DFT results

| compound | symmetry | case | functional | substitution energy [eV] |
|---|---|---|---|---|
| trigonal Ti6Pb2O | P-3m1 | Bi(Pb) center, on 1 of 6 sublattice sites | HSE06 | -0.07 |